First-principles data

bare TiN(100), reaction [C6H5O3P]H* + Ru(EtCp)2 → [C6H5O3P]Ru(EtCp)* + EtCpH (Ru(EtCp)2 = bis(ethylcyclopentadienyl)ruthenium) at a full inhibitor layer of phenylphosphonic acid (bound by PhPO3H2 → PC6H6O3* + ½ H2; 4.5 per nm²), less one molecule per cell,, 1.78 nm² cell, gas at 10 Pa / transition-state theory on optB88-vdW//r2SCAN+rVV10 (remark: not checked against measurements; a higher saddle may lie on the way; no saddle was found; the products lie above the transition state; with estimated vibrations) / log10 of the reaction probability per impingement at T = 250 °C -22.4